PtBa [P6_3/mmc] | DFT-PBEsol | E_f -0.74 eV per atom
Mn2Nb Laves phase | DFT-r2SCAN | cell volume per atom 14.7 A^3/atom
orthorhombic perovskite CrCaO3 | r2SCAN, with HSE06's ε∞ | static dielectric constant 37.9
Ca23PdSn4O32 [Cmmm], (110) surface | DFT-r2SCAN | surface energy 0.79 J/m^2
NiCs2As2 [Cmcm] | DFT-r2SCAN | E_f -0.55 eV per atom
CaSiAsP [I2_12_12_1] | DD-r2SCANH with spin-orbit coupling | lowest direct band-to-band transition energy minus band gap in DD-r2SCANH 0.34 eV
Sn2BeMgAs4 [I-42m] | r2SCAN+rVV10 | G-modulus 34 GPa | modulus of elasticity in tension 86 GPa
In8Cu7GeS16 [I-4] | r2SCANh | cell volume per atom 22.0 A^3/atom
Pb9Mg3Ba [C2/m] | DFT-r2SCAN | E_f -0.17 eV per atom
Ta3Cr3N [Fd-3m], (111) surface, no spin | DFT-PBEsol | surface energy 3.00 J/m^2
Al8NiZr2 [P4/mmm], He(i) | DFT-r2SCAN | binding energy of a single interstitial He atom -1.71 eV | effective volume of one added helium atom 5.2 Å3 | change in the cell's net magnetic moment due to a single helium interstitial 0.00 μB
CoAl6Si2 [P-62m] | DFT-r2SCAN | cell volume per atom 15.1 A^3/atom